Calculated properties

BiSbTe3 (space group R3m, No. 160)
functional: CHGNet 0.3.0+D3(BJ) (machine-learned potential)
volume: 32.5 Å³ per atom

Ba2AlTaO6 (space group P4/mmm, No. 123), -2% isotropic strain within the (100) plane
functional: PET-OMat-S (machine-learned potential)
volume: 12.9 Å³ per atom

Ti4CN3 (space group Pm-3m, No. 221)
functional: PBE
volume: 9.7 Å³ per atom

Hf2ZrTiN4 (space group Pmm2), -1% biaxial strain in the (001) plane
functional: PBE
volume: 11.2 Å³ per atom

MoCr2Si6 (space group C222, No. 21)
functional: SevenNet-l3i5 (machine-learned potential)
volume: 12.5 Å³ per atom

Ga2Al2SbAs3 (space group R3m, No. 160)
functional: PET-MAD-S 1.6 (machine-learned potential)
volume: 24.3 Å³ per atom

In6PAs4Sb (space group P3m1)
functional: PBE
volume: 30.1 Å³ per atom

HFeSe2 (space group Pnnm)
functional: WC
remark: doubtful
volume: 14.2 Å³ per atom

MoSeS (space group P-3m1, No. 164), +3.6% isotropic strain within the (0001) plane
functional: GFN1-xTB (tight binding)
remark: doubtful: it relaxed to a cell whose proportions differ from the given one's by over 8%
volume: 20.3 Å³ per atom

Hf2ZrTiO8 (space group P2), +1% biaxial strain in the (001) plane
functional: PET-MAD-S 1.6 (machine-learned potential)
volume: 13.5 Å³ per atom

ordered Si0.5Ge0.25Sn0.25 (space group R3m, No. 160)
functional: PBE
volume: 24.8 Å³ per atom

Mg3Pb5O8 (space group Imm2)
functional: SevenNet-0 (machine-learned potential)
remark: doubtful: it relaxed to a cell whose proportions differ from the given one's by over 8%
volume: 23.1 Å³ per atom

Mg2GeZnO4 (space group R3m, No. 160)
functional: PBE
volume: 10.7 Å³ per atom

GeSiO4 (space group Cc), +1% biaxial strain in the (100) plane
functional: BLYP
volume: 15.7 Å³ per atom

FeNi3B3 (space group Cc, No. 9), -0.8% isotropic strain within the (001) plane
functional: PBE
volume: 8.5 Å³ per atom

NiHg4 (space group Im-3m, No. 229)
functional: PET-OMat-S (machine-learned potential)
volume: 23.7 Å³ per atom